Computed values

We ran DFT (r2SCAN) on the (100) face of orthorhombic BrCdLiTe (Pmn2<sub>1</sub>) and found that its surface formation energy is 0.22 J/m². When the (01-15) face of rhombohedral Al<sub>2</sub>AsSi<sub>2</sub>Y<sub>2</sub> (R-3m) is calculated with r²SCAN+rVV10, the surface formation energy is 0.97 J/m². When the (001) face of tetragonal GeNb<sub>4</sub>S<sub>3</sub>Ta<sub>14</sub>W<sub>6</sub> (P4mm) is calculated with DFT (PBEsol), the surface formation energy is 0.34 J/m². When the (001) face of monoclinic AgAuSe (C2/m) is calculated with DFT (r2SCAN) (remark: may be polar), the surface formation energy is 0.32 J/m². We ran r²SCAN+rVV10 on the (011) surface of Sr3AlN3 (P21/c) (remark: may be polar) and found that its surface formation energy is 0.93 J/m². When the (0001) face of trigonal ISbSe<sub>2</sub>Sn (P321) is calculated with r²SCAN+rVV10, the surface formation energy is 0.11 J/m². We ran DFT (r2SCAN) on the (01-15) face of rhombohedral KO<sub>3</sub>RbSn<sub>2</sub> (R-3m) and found that its surface formation energy is 0.43 J/m². When the (110) surface of TlAgF2 (Pnma) is calculated with DFT (r2SCAN) (remark: perhaps lowered by a distortion), the surface formation energy is 0.23 J/m².